[DFT-PBEsol] Ca2In2Bi3 (C2/m), (100) surface, 8.1 Å film: E_surf = 0.52 J m⁻²
[HSEsol+SOC] Sc2SiS, film with its surfaces parallel to the (11-20) planes, about 7 Å thick ({110} on the underlying cubic axes), with Y for the outermost Sc (remark: doubtful): density of states within about 0.2 eV of the Fermi energy = 0.302 states/eV per atom
[HSE06+D3(BJ)] GeC (P2/m), sheet, 3 layers: electron affinity χ = 4.31 eV
[DFT-HSE06] orthorhombic GaAlN2 (Pna21): volume = 10.9 A^3/atom
[TASK] orthorhombic AlVO4 (Cmcm): computed smallest direct gap = 3.932 eV
[DFT-r2SCAN] orthorhombic Au3In4Sb2 (Immm) (remark: doubtful): density of states within about 0.2 eV of the Fermi energy = 0.267 states/eV per atom
[PET-OMat-S (machine-learned potential)] orthorhombic Au8Ag3Ga2 (Cmmm) (remark: without LO-TO splitting): highest phonon wavenumber at q = 0 (without LO–TO splitting) = 187 1/cm
[DFT-PBEsol] Sr2Zr3O8 (C2/m) (remark: without LO-TO splitting): highest phonon wavenumber at q = 0 (without LO–TO splitting) = 637 1/cm
[PET-OMat-S (machine-learned potential)] triclinic Cu2Sn2As2PSb (P1): Hill shear modulus = 14.37 GPa, Hill Young's modulus E_H = 39.83 GPa, largest normal-mode wavenumber at the simulation cell's Brillouin-zone center = 317.9 1/cm, mixing energy relative to Cu2Sn2P3Sb and Cu2Sn2As3Sb in the C2 structure = -2.443 meV/atom, Poisson's ratio (Hill) = 0.386, longitudinal acoustic velocity (polycrystalline average) = 3.745 km s⁻¹
[DFT-PBEsol] orthorhombic Pd2SnP (Pnma): density of states within about 0.4 eV of the Fermi energy = 0.291 states/eV per atom
[r²SCAN+SOC] rhombohedral Ti2SbTe2 (R-3m), 2D form, 2 layers: density of states within about 0.2 eV of the Fermi energy = 0.605 states/eV per atom
[DFT-PBEsol] tetragonal Ca3HfPd4 (P4/mmm), C_i (q = 0), 32-atom cell, from the pure elements (remark: doubtful): formation energy E_f = 0.35 eV
[DFT-HSE06] (100)-oriented tetragonal NiAl2 surface (I4/mmm), 6.0 Å film: work function = 4.44 eV
[DFT-r2SCAN] monoclinic FrVTe2 (C2/c): shortest interatomic distance = 2.611 angstrom
[TASK] (11-20)-oriented trigonal Ca2SnTe3 surface (P-3m1), 4.5 Å film: electron affinity χ = 1.95 eV
[HISS] (110)-oriented cubic MgNbCo2 surface (Fm-3m), 8.4 Å film: density of states within about 0.2 eV of the Fermi energy = 0.386 states/eV per atom, spin polarization ratio near the Fermi energy = 14.36 %, maximum site-projected spin moment = 1.750 μB
[DFT-HSE06] cubic MnCo2Sn (Fm-3m), Ga_Sn, 25% Ga: density of states within about 0.4 eV of the Fermi energy = 0.463 states/eV per atom, spin polarization ratio near the Fermi energy = -53.57 %, total magnetic moment per cell = 30.55 μB, maximum site-projected spin moment = 4.185 μB
[HISS] Ir8Co (I4/mmm), (100) surface, 4.0 Å film: magnetic moment per atom = 0.40 μB per atom
[WC] monoclinic Zn2Sn2PBi3 (C2): density of states within about 0.4 eV of the Fermi energy = 0.119 states/eV per atom
[DFT-PBEsol] Ti5Si4 (P41212): density of states within about 0.4 eV of the Fermi energy = 0.628 states/eV per atom
[HSE12s] (11-20)-oriented trigonal HfZrCSb surface (P-3m1), 5.1 Å film: computed band gap = 0.00 eV
[TM] rhombohedral TlSbO3 (R-3), Sb_i (q = 0), 30-atom cell, from the pure elements (remark: doubtful: it includes the strain energy of another functional's geometry): formation energy E_f = 2.45 eV
[DFT-r2SCAN] Sn2GeC (P-4m2): density of states within about 0.4 eV of the Fermi energy = 0.137 states/eV per atom, mixing energy relative to SnC and SnGe in the F-43m structure = 255.8 meV/atom
[DFT-PBEsol] orthorhombic Ta4N3 (Fmmm): volume = 11.6 A^3/atom